DFT results

Compound	Space group	Functional	Result
MgSb4Te7	P-3m1	r²SCAN+rVV10	elastic constant (C11) 76.4 GPa; elastic constant (C12) 22.4 GPa; elastic constant (C13) 19.9 GPa; elastic constant (C33) 36.5 GPa; elastic constant (C44) 19.7 GPa; elastic constant (C14) 8.3 GPa
Y<sub>5</sub>Zn	P4/mmm	r²SCAN	elastic constant (C11) 85.5 GPa; elastic constant (C12) 14.4 GPa; elastic constant (C13) 34.0 GPa; elastic constant (C33) 66.4 GPa; elastic constant (C44) 39.6 GPa; elastic constant (C66) 17.7 GPa
K<sub>3</sub>BAs<sub>2</sub>	C2/c	r²SCAN+rVV10	elastic constant (C46) 2.9 GPa
Ca<sub>2</sub>HfZrSb<sub>4</sub>	P2/m	r²SCAN+rVV10	elastic constant (C44) 51.4 GPa; elastic constant (C55) 51.2 GPa; elastic constant (C66) 37.8 GPa; elastic constant (C15) -21.0 GPa; elastic constant (C25) 21.3 GPa; elastic constant (C35) 0.0 GPa